Computed values

HSE06 hybrid DFT run on tungsten(VI) sulfide [P-421m, #113], at a pressure of 1 GPa finished: theoretical E_gap = 1.14 eV
rVV10 run on BiGeSb3Se7 [P3m1, #156] (remark: without LO-TO splitting) finished: highest optical phonon frequency at Γ = 189 cm-1
AM05 run on scandium orthoaluminate [R-3c, #167], at a pressure of 5 GPa (remark: doubtful: the differences between the cells may be largely numerical noise or rounding) finished: average electron effective mass = 2.03 m_e
DFT (PBEsol) run on alpha-quartz SiO2 [P3221] finished: bulk modulus K = 30 GPa [experiment: bulk modulus 37 GPa (quartz, adiabatic)]
PBE+SOC run on cubic caesium lead bromide, sheared by +1.5% between the [001] and [110] axes finished: average electron effective mass = 0.12 m_e
DFT (PBEsol) run on BFeNiP [Pm, #6], at a pressure of 6 GPa finished: length of lattice vector a = 4.071 Å, cell length b = 3.204 Å, unit cell dimension c = 5.660 Å, ρ_calc = 7.039 g/cc, mean nearest-neighbour distance = 2.039 Å, shortest P nearest-neighbour distance = 1.964 Å
DFT (PBE) run on W3VS7Se [P3m1], -1% biaxial strain in the (0001) plane finished: D(E) averaged from about 0.4 eV below to about 0.4 eV above EF = 0.171 states/eV per atom, spin polarization around the Fermi energy = -24.62 %, max. atomic spin moment ms = 0.949 μ_B
SevenNet-0 (machine-learned potential) run on GeSi5 [Pmma], at 1.5 GPa finished: frequency of the lowest Γ-point optical mode (negative values denote imaginary frequencies) = 84.44 cm-1
GFN1-xTB (tight binding) run on ordered In0.25Ga0.25Al0.5P [R3m, #160], -1.5% [0001] uniaxial strain finished: atomic volume = 22.5 Å³/atom
r2SCAN meta-GGA run on alpha-quartz GeO2 [P3221] finished: ΔHf = -1.75 eV per atom [experiment: formation enthalpy -551 kJ/mol (hexagonal, 298 K)]
r2SCANh run on cubic perovskite barium metatitanate, under biaxial strain of +1.6% in the (001) plane, other dimensions fixed finished: theoretical lowest direct bandgap = 2.980 eV [experiment: unstrained BaTiO3 (Pm-3m): band gap 3.41 eV (thermal gap from high-temperature equilibrium conductivity (above 600 C), conductivity minimum vs PO2)]
DFT (PBEsol) run on GeSiO4 [P-421m], +2% biaxial strain in the (001) plane, other dimensions held finished: hole effective mass mh* harmonically averaged over directions = 1.312 m_e, E_strain = 9.872 meV per atom, avg. in-plane stress (+ = tension) = 9.197 GPa
r2SCAN meta-GGA run on TaMoS4, sheet finished: D(E) averaged from about 0.2 eV below to about 0.2 eV above EF = 0.404 states/eV per atom
DFT-LDA run on C4Si3Ti [P3m1, #156] finished: Debye temperature ΘD from the average sound velocity = 813.0 K
DFT (PBE) run on Mn3Ni9Ge4 [P4/mmm] finished: atomic volume = 11.9 Å³/atom
HSE06@PBE run on BiSbTe3, two-dimensional structure finished: theoretical lowest direct bandgap = 1.338 eV
PET-OMat-S+D3(BJ) (machine-learned potential) run on SSeW [P-3m1, #164], P-3m1 ordering, 0% unlike pairs finished: atomic volume = 18.8 Å³/atom
DFT (PBE) run on Fe4Ga8Pr [I4/mmm, #139] finished: length of lattice vector a = 8.830 Å, unit cell dimension c = 5.078 Å
DFT (PBE) run on dhcp Co [P63/mmc] finished: magnetic moment = 1.58 μB per atom [experiment: Co (hexagonal): saturation moment per atom 1.715 μB (saturation moment at 0 K)]
RPBE run on I3P3Zr2 [Pm, #6] finished: D(E) averaged from about 0.2 eV below to about 0.2 eV above EF = 0.206 states/eV per atom
PBE+U run on Al6GdHo [P63/mmc, #194] (remark: 4f levels left out) finished: theoretical Eg sampled on the k-grid (possibly larger than the full-zone gap, set to 0 when less than 0.1 eV) = 0.00 eV
r2SCAN meta-GGA run on ordered W0.5Mo0.5N [Pmc21, #26] finished: first-shell Mo bond distance (max.) = 2.235 Å
rev-vdW-DF2 run on B2NSb [P-6m2, #187] finished: atomic volume = 15.4 Å³/atom
SevenNet-0 (machine-learned potential) run on Pb3SnSe4 [P4/mmm] finished: elastic tensor component C44 = 9.50 GPa, νH = 0.307, aggregate compressional wave velocity VP = 2.987 km s⁻¹, speed of sound (shear waves, polycrystal) = 1.577 km s⁻¹, Debye temperature ΘD from the average sound velocity = 169.8 K
DFT (PBEsol) run on NbMoN2 [Pnnm] (remark: doubtful: it includes the strain energy of another functional's geometry) finished: relative energy vs. the P-3m1 ordering with 25% heteroatomic pairs = -16.74 meV per atom
DFT (PBE) run on tin(IV) oxide [P3221, #154] (remark: doubtful: it includes the strain energy of another functional's geometry) finished: energy relative to the P6422 phase = -59.09 meV per atom
PBEsol+D3(BJ) run on AlBN2 [R3m, #160], under uniaxial strain of +1% in the [0001] direction, other dimensions fixed finished: ⟨ε∞⟩ = 4.912, static refractive index n(0) averaged over directions = 2.216, birefringence (ne − no) = 0.001
vdW-DF-cx run on ordered MoS1.5Se0.5, two-dimensional structure (remark: doubtful) finished: E_vac − E_CBM = 4.35 eV
MACE-MPA-0 (machine-learned potential) run on Fe3Ir4Ni2Si3 [P-3m1, #164] finished: atomic volume = 12.8 Å³/atom
DFT (PBEsol) run on As3MoTaW [Amm2, #38] finished: ΔHf = -0.26 eV per atom
PBE0 run on SnPtS4 [P3m1], -0.8% biaxial strain in the (0001) plane finished: theoretical E_gap = 2.15 eV
DFT (PBE) run on Ba2Ti2N3F3 [P-4m2], on the lattice of Ba2Zr2N3F3 finished: theoretical lowest direct bandgap = 1.210 eV